* Cd2 Ni1 O6 Te1 (P21/c): r2SCAN+U mean atomic volume 11 Å^3/atom
* Cu1 S1 Sb1 (Pnma): r2SCAN meta-GGA E_form of the lowest-energy stoichiometric antisite pair 1.40 eV
* Ag2InGaTe4 (I-4): an optimally tuned hybrid (PBE-based) tuned fraction of short-range exact exchange 30.6 %, spread of the Wannier function used for tuning 3.18 Å²
* Ca4 Cr1 N4 (Pnma): r2SCAN meta-GGA mean atomic volume 16 Å^3/atom